Computed values

Task: estimate the RPBE result for diffusion of self-interstitial Ni in the plane of the Σ3 (111)/[1-10] symmetric tilt GB in NiAl (CsCl prototype) (remark: not checked against measurements).
Answer: E_segr vs the same defect in bulk NiAl (<0 = bound) -3.30 eV